First-principles data

r2SCAN+U, scaled to measurement predicts that BaZn2O3 (Immm) has an energy of Mn²⁺'s emission from r2SCAN+U of 1.66 eV.

r2SCAN+U, scaled to measurement gives Cs4Ca3F10 (#139) an energy of Mn²⁺'s emission from r2SCAN+U of 2.15 eV.

r2SCAN+U, scaled to measurement predicts that Ba4MgTa10O30 (#44) has an energy of Mn²⁺'s emission from r2SCAN+U of 2.01 eV.

r2SCAN+U, scaled to measurement gives CaSnGeO5 (#15) (remark: relaxed in a mixed state, so perhaps too high) an energy of Mn²⁺'s emission from r2SCAN+U of 2.21 eV.

r2SCAN+U, scaled to measurement predicts that CaSn2F6 (#2) has an energy of Mn²⁺'s emission from r2SCAN+U of 2.29 eV.

r2SCAN+U, scaled to measurement predicts that CaPb2TeO6 (#148) has an energy of Mn²⁺'s emission from r2SCAN+U of 2.18 eV.

r2SCAN+U, scaled to measurement predicts that β-ZnC2O4 has an energy of Mn²⁺'s emission from r2SCAN+U of 1.57 eV.

r2SCAN+U, scaled to measurement predicts that CaSb2F8 (#12) has an energy of Mn²⁺'s emission from r2SCAN+U of 2.13 eV.